First-principles data

PET-OMAD-S (machine-learned potential) gives GaBPSb in P3m1 (remark: doubtful) a mean κ_lat (T = 300 K) of 50.12 W/(m K), a lattice thermal conductivity κ⊥ (normal to c) at 300 K of 56.28 W/(m K), a c-axis lattice thermal conductivity at 300 K of 37.81 W/(m K) and a κl,avg (300 K, no isotope scattering) of 52.38 W/(m K).
PET-MAD-S 1.6 (machine-learned potential) gives antifluorite Na₂Se in #225 a mean κ_lat (T = 300 K) of 4.716 W/(m K) and a κl,avg (300 K, no isotope scattering) of 4.775 W/(m K).
PET-MAD-S 1.6 (machine-learned potential) gives trigonal CSi in #156 (5 GPa) a mean κ_lat (T = 300 K) of 472.6 W/(m K), a lattice thermal conductivity κ⊥ (normal to c) at 300 K of 500.2 W/(m K), a c-axis lattice thermal conductivity at 300 K of 417.4 W/(m K) and a κl,avg (300 K, no isotope scattering) of 525.9 W/(m K). When CSi (4H, P63mc) at ambient pressure is measured, the thermal conductivity is 4.9 W/(cm K), or 490 W/(m K) (300 K) and the thermal conductivity is 345 W/(m K) (single crystal, along c, 300 K, semi-insulating). When CSi (6H, P63mc) is measured, the thermal conductivity is 490 W/(m K) (single crystal, in the basal plane, 300 K, n-type, N impurity 1e17 per cm3, longitudinal heat flow).
PET-OMat-S (machine-learned potential) gives cubic OZn in #216 a mean κ_lat (T = 300 K) of 55.05 W/(m K) and a κl,avg (300 K, no isotope scattering) of 60.81 W/(m K). Measurements on OZn (hexagonal, P63mc) find a thermal conductivity of 54 W/(m K) (300 K, mean over crystal axes).
PET-MAD-S 1.6 (machine-learned potential) predicts that cubic CaF₂ in #225 has a mean κ_lat (T = 300 K) of 8.443 W/(m K) and a κl,avg (300 K, no isotope scattering) of 8.480 W/(m K). As measured, it has a thermal conductivity of 10 W/(m K) (fluorite, 273 K).
PET-MAD-S 1.6 (machine-learned potential) predicts that tetragonal FLaS in #129 (+3% (001) biaxial strain) has a mean κ_lat (T = 300 K) of 3.079 W/(m K), a lattice thermal conductivity κ⊥ (normal to c) at 300 K of 3.063 W/(m K), a c-axis lattice thermal conductivity at 300 K of 3.112 W/(m K) and a κl,avg (300 K, no isotope scattering) of 3.083 W/(m K).
PET-OMat-S (machine-learned potential) gives trigonal GaInN₂ in #156 a mean κ_lat (T = 300 K) of 66.30 W/(m K), a lattice thermal conductivity κ⊥ (normal to c) at 300 K of 69.22 W/(m K), a c-axis lattice thermal conductivity at 300 K of 60.46 W/(m K) and a κl,avg (300 K, no isotope scattering) of 69.27 W/(m K).
GGA-PBEsol gives sphalerite-type CdTe a mean κ_lat (T = 300 K) of 6.476 W/(m K) and a κl,avg (300 K, no isotope scattering) of 6.637 W/(m K). Measurements on it find a thermal conductivity of 6.2 W/(m K).
GGA-PBEsol gives zinc-blende InP in F-43m a mean κ_lat (T = 300 K) of 64.64 W/(m K) and a κl,avg (300 K, no isotope scattering) of 65.35 W/(m K). Experiment gives it a thermal conductivity of 0.67 W/(cm K) (zincblende, 300 K, n-type, 7e15 to 2e17 cm-3, macrocrystalline).
PET-OMAD-S (machine-learned potential) predicts that wurtzite AlN in P63mc has a mean κ_lat (T = 300 K) of 291.9 W/(m K), a lattice thermal conductivity κ⊥ (normal to c) at 300 K of 298.5 W/(m K), a c-axis lattice thermal conductivity at 300 K of 278.7 W/(m K) and a κl,avg (300 K, no isotope scattering) of 292.3 W/(m K). As measured, it has a thermal conductivity of 2.85 W/(cm K) (2H), a thermal conductivity of 260 W/(m K) (wurtzite) and a thermal conductivity of 180 W/(m K) (substrate ceramic).
PET-OMat-S (machine-learned potential) gives zinc blende AlP in #216 a mean κ_lat (T = 300 K) of 91.40 W/(m K) and a κl,avg (300 K, no isotope scattering) of 91.40 W/(m K). Measurements on AlP (F-43m) find a thermal conductivity of 92 W/(m K) (sphalerite, 300 K).
PET-OMAD-S (machine-learned potential) gives rhombohedral AlInN₂ in #160 (+1.6% (0001) biaxial strain) a mean κ_lat (T = 300 K) of 61.47 W/(m K), a lattice thermal conductivity κ⊥ (normal to c) at 300 K of 64.58 W/(m K), a c-axis lattice thermal conductivity at 300 K of 55.23 W/(m K) and a κl,avg (300 K, no isotope scattering) of 62.01 W/(m K).